- Ba4Ru3O10 (Cmce), In substituting for Ru (site 1 of 2), 1 in 6: r²SCAN substitution energy -0.7 eV